DFT results

Calculations on ScSbTe<sub>3</sub> (#62) with r2SCAN+rVV10 yield a theoretical density of 5.60 g/cm^3, an E<sub>compound</sub> − E<sub>competing</sub> phases of 23 meV per atom and an E<sub>coh</sub> per atom of 3.64 eV/atom.

With DFT-HSE06, we obtain for CdMn<sub>16</sub>Cr<sub>7</sub>O<sub>32</sub> (#1) (remark: the magnetic order is undecided) a site magnetic moment (max.) of 4.07 μ_B, a volume magnetization μ<sub>0M</sub> of 0.08 T and an energy advantage of parallel spin alignment over the best alternative arrangement of -38 meV per magnetic atom.

Calculations on the (2 2 1) surface of Cs<sub>2</sub>Te<sub>3</sub> (#36) with DFT-r2SCAN yield a specific surface energy of 0.16 J m⁻².

Calculations on BaBi3Fe3TiO12 (P1) with DFT-r2SCAN yield a shear modulus of elasticity of 44 GPa and a modulus of elasticity of 112 GPa.

Calculations on ordered InTe<sub>0.5</sub>Se<sub>0.5</sub> (#187) with r2SCAN+rVV10 yield a shear modulus of elasticity of 14 GPa and a modulus of elasticity of 36 GPa.

With the study of a defect (r2SCAN+rVV10, against HSE06's band edges), we obtain for interstitial Mg in Ga7Te10 (R32) a ΔH<sub>f</sub> of the defect at E<sub>F</sub> = E<sub>VBM</sub> + E<sub>g</sub>/2 in its most favorable growth limit of 0.88 eV and a formation energy of the interstitial with the Fermi level at midgap, referenced to the pure element of -0.95 eV.

With revTPSS, we obtain for FeGe2 (I4/mcm) a formation energy from the elements of -0.20 eV/atom.

With DFT-HSE06, we obtain for Pb7Ni8GaI8O48 (P1) a cell volume per atom of 13.2 Å³/atom.

With r2SCAN+U, we obtain for FeZrF<sub>6</sub> (#2) a theoretical density of 3.49 g/cm^3 and an E<sub>compound</sub> − E<sub>competing</sub> phases of 20 meV per atom.

With DFT-r2SCAN, we obtain for Mn<sub>3</sub>WO<sub>6</sub> (#146) an OER overpotential of 0.58 V, a ΔG_O* − ΔG_OH* of 1.67 eV, an OH adsorption free energy of 0.43 eV and an absolute difference between 1.6 eV and the free energy change of the OH-to-O step of 0.07 eV.

Calculations on La<sub>5</sub>Ir<sub>2</sub> (#15) with DFT-r2SCAN yield a shear modulus of elasticity of 13 GPa and a modulus of elasticity of 37 GPa.

Calculations on BaGaN (C2/m) with r2SCAN+rVV10 yield a bulk modulus B of 50 GPa.